Calculated properties

In4C [I4/mmm]
functional: DFT (r2SCAN)
calculated density: 6.05 g/cm^3
decomposition energy (negative if stable): 271 meV atom⁻¹
atomisation energy per atom: 3.17 eV/atom
total density of states (TDOS) at EF: 0.37 per eV per atom

Mn3Zn2Ge5 [Aem2]
functional: DFT (r2SCAN)
calculated density: 6.83 g/cm^3
decomposition energy (negative if stable): 250 meV atom⁻¹
atomisation energy per atom: 3.05 eV/atom
total density of states (TDOS) at EF: 0.37 per eV per atom